{"compound": "SiMe3Cl adsorbed on 4H-SiC(0001), with one OH on each top Si atom", "system": "coverage 1.02 per nm², intact", "method": "HSE06-D3//r2SCAN+rVV10", "remark": "not checked against measurements; an idealized termination", "adsorption energy (negative if bound) [eV]": -0.44}
{"compound": "polar orthorhombic (Pca21) ZrO2 with B on 6.25% of the cation sites and compensating vacancies on 1.56% of the O sites", "system": "stress-free, one quasi-random Zr30B2O63 cell", "method": "r2SCAN+rVV10", "mean static permittivity (at fixed strain)": 23.7, "static permittivity along the long axis a (at fixed strain)": 20.5, "static permittivity along b (at fixed strain)": 24.0, "static permittivity along the polar axis c (at fixed strain)": 26.6}